Calculated properties

the addition channel of the gas-phase MoO2Br2 + Si2H6 reaction leading to MoO(SiH3O)(SiH3)Br2 was studied in ωB97M-V//ωB97X-D3(BJ) (remark: not checked against measurements), where its reaction enthalpy ΔHr (298 K) equals -76.6 kJ/mol, its molar Gibbs energy change on reaction at 100 °C and a pressure of 1 bar equals -18.3 kJ/mol, its molar Gibbs energy change on reaction at 200 °C and a pressure of 1 bar equals -1.8 kJ/mol, its molar Gibbs energy change on reaction at 300 °C and a pressure of 1 bar equals 14.7 kJ/mol and its molar Gibbs energy change on reaction at 400 °C and a pressure of 1 bar equals 31.0 kJ/mol.
Within CCSD(T)//PBE0-D3(BJ), the gas-phase reaction Si(OiPr)4 → SiH(OiPr)3 + Me2CO (remark: not checked against measurements) is found to have a ΔrH(298 K) of 179.4 kJ/mol.
the gas-phase reaction ScCl3 + NH3 → ScCl2(NH2) + HCl was studied in CCSD(T)//PBE0-D3(BJ) (remark: not checked against measurements), where its ΔrH(298 K) equals 87.0 kJ/mol.
the gas-phase reaction Al(N(CH3)2)(CH3)2 → Al(CH3N)(CH3)2 + CH3 was studied in ωB97M-V//PBE0-D3(BJ) (remark: not checked against measurements), where its heat of reaction, ΔH, at 298 K equals 364.7 kJ/mol.